Task: estimate the r2SCAN+rVV10 result for KNbS2 [R3m].
Answer: total magnetic moment per atom 0.0 μB/atom

Task: estimate the HSE06+D3 result for TaW₁₂ReS₂₈ [Pm].
Answer: total magnetic moment per atom 0.0 μB/atom

Q: What does r2SCAN+rVV10 give for LiBe₂GaSe₄ [I4̄2m]?
A: The total magnetic moment per atom is 0.0 μB/atom.

Task: estimate the DFT-PBEsol result for LiRuP [P4/nmm].
Answer: total magnetic moment per atom 0.0 μB/atom

Task: estimate the r2SCAN+rVV10 result for Sn₃GeTe₄ [R3m].
Answer: total magnetic moment per atom 0.0 μB/atom

Q: What does DFT-r2SCAN give for TiVFe₄Si₂ [P4/mmm]?
A: The total magnetic moment per atom is 0.0 μB/atom.

Q: What does r2SCANh give for CuBO2 [R-3m]?
A: The total magnetic moment per atom is 0.0 μB/atom.

Q: What does DFT-HSE06 give for Ga₃BN₄ [Cm]?
A: The total magnetic moment per atom is 0.0 μB/atom.

Task: estimate the optB86b-vdW result for PbBi [P4/nmm].
Answer: total magnetic moment per atom 0.0 μB/atom

Task: estimate the DFT-HSE06 result for Al₂SbAs [I4̄2d].
Answer: total magnetic moment per atom 0.0 μB/atom

Q: What does DFT-r2SCAN give for PtSnO₄ [P2/m]?
A: The total magnetic moment per atom is 0.0 μB/atom.

Q: What does DFT-r2SCAN give for V₂Mo₂C₃ [I4/mmm]?
A: The total magnetic moment per atom is 0.0 μB/atom.

Task: estimate the DFT-r2SCAN result for Ni₅Si₃ [Amm2].
Answer: total magnetic moment per atom 0.0 μB/atom

Q: What does r2SCANh give for GaTh3N5 [P4/ncc]?
A: The total magnetic moment per atom is 0.0 μB/atom.

Q: What does r2SCAN+rVV10 give for Cs₃WSbTe₃ [Pnma]?
A: The total magnetic moment per atom is 0.0 μB/atom.

Task: estimate the DFT-r2SCAN result for Li₈Al₆Ti₆TaNb₉O₅₀ [P1].
Answer: total magnetic moment per atom 0.0 μB/atom

Task: estimate the r2SCAN+U result for CuAl2O4 [I41/amd].
Answer: total magnetic moment per atom 0.0 μB/atom

Task: estimate the DFT-r2SCAN result for Li2PtAs [F-43m].
Answer: total magnetic moment per atom 0.0 μB/atom

Task: estimate the r2SCAN+rVV10 result for NaLiTiOF₄ [Pnma].
Answer: total magnetic moment per atom 0.0 μB/atom

Task: estimate the DFT-HSE06 result for MgAl₂SiO₆ [R3].
Answer: total magnetic moment per atom 0.0 μB/atom

Task: estimate the DFT-HSE06 result for Mg₅Si₂N₆ [C222].
Answer: total magnetic moment per atom 0.0 μB/atom

Q: What does DFT-r2SCAN give for ZrMo₂O₈ [P3̄m1]?
A: The total magnetic moment per atom is 0.0 μB/atom.

Task: estimate the r2SCAN+U result for rhombohedral perovskite LaCuO₃.
Answer: total magnetic moment per atom 0.0 μB/atom

Task: estimate the DFT-r2SCAN result for NaBa₂CoN₂ [P4₂/mnm].
Answer: total magnetic moment per atom 0.3 μB/atom

Q: What does DFT (LDA) give for Ti₂V₂W₂MoZn [P4mm]?
A: The total magnetic moment per atom is 0.0 μB/atom.

Task: estimate the DFT-r2SCAN result for RbNaHgSnTe₄ [C2].
Answer: total magnetic moment per atom 0.0 μB/atom

Q: What does DFT-HSE06 give for Cs₂Sn₅Si₃B₁₆N₁₆F₂₄ [P1]?
A: The total magnetic moment per atom is 0.0 μB/atom.

Q: What does r2SCAN+U give for Cu₂ZnTi₂Ta₂O₁₂ [Pnn2]?
A: The total magnetic moment per atom is 0.0 μB/atom.

Q: What does DFT-r2SCAN give for Ga₂GeO₅ [P1̄]?
A: The total magnetic moment per atom is 0.0 μB/atom.

Q: What does DFT-r2SCAN give for Na₄Al₂TaNbO₁₀ [Pm]?
A: The total magnetic moment per atom is 0.0 μB/atom.

Task: estimate the r2SCAN+rVV10 result for HgSnSe₂ [P3m1].
Answer: total magnetic moment per atom 0.0 μB/atom

Task: estimate the DFT-r2SCAN result for Ac₂O₃ [Cmcm].
Answer: total magnetic moment per atom 0.0 μB/atom